DFT results

## Lu4Pt2CoNiSb4 in R3m
PW91 results
remark: doubtful: it includes the strain energy of another functional's geometry
enthalpy of formation: -0.89 eV/atom

## H2Al2SO3, sheet
DFT-PBEsol results
remark: doubtful
VBM depth below vacuum: 2.82 eV

## Zr2Al in I4/mcm, (101) surface, 8.5 Å film
DFT (LDA) results
remark: doubtful: it includes the strain energy of another functional's geometry
γ_surf: 1.89 J m⁻²

## Mg3NiC4 in Immm, (010) surface, 8.6 Å film
DFT-PBE results
VBM depth below vacuum: 4.07 eV